When a (01-12)-oriented PdBa₃O surface in R-3c is calculated with r²SCAN+rVV10 (remark: perhaps lowered by a distortion), the surface energy per unit area is 0.5 J m⁻².

When a (11-20)-oriented ZnNi₂Mg₃La₃ surface in P-62m (NM calculation) is calculated with r²SCAN, the surface energy per unit area is 0.9 J m⁻².

When a (100)-oriented Pb₂SiO₅ surface in C2/c is calculated with r²SCAN+rVV10, the surface energy per unit area is 0.6 J m⁻².

We ran r²SCAN on a (001)-oriented Au₂RuHf₂Na surface in P4/mmm (alternative termination) and found that its surface energy per unit area is 0.8 J m⁻².

We ran r²SCAN+D4 on a (0001)-oriented MoBS₃ surface in P-3m1 (alternative termination) and found that its surface energy per unit area is 0.1 J m⁻².

When a (01-12)-oriented PtV₅ surface in P-3m1 is calculated with GGA-PBE, the surface energy per unit area is 2.6 J m⁻².

We ran r²SCAN on a (010)-oriented IrPa surface in Cmcm and found that its surface energy per unit area is 1.2 J m⁻².

When the (110) surface of Lu3Y3Th2Rh8 in Pm-3m is calculated with r²SCAN+rVV10, the surface energy per unit area is 1.5 J m⁻².

We ran r²SCAN on a (130)-oriented Be₂ZnO₃ surface in Cmc2₁ and found that its surface energy per unit area is 1.0 J m⁻².

When the (100) surface of Ba(OH)2 in Pnma is calculated with r²SCAN+rVV10, the surface energy per unit area is 0.4 J m⁻².

When a (111)-oriented Pt₂BaAs₂ surface in P4/mmm is calculated with r²SCAN, the surface energy per unit area is 0.4 J m⁻².

When a (105)-oriented CuPt₂ surface in I4/mmm is calculated with GGA-PBE, the surface energy per unit area is 1.6 J m⁻².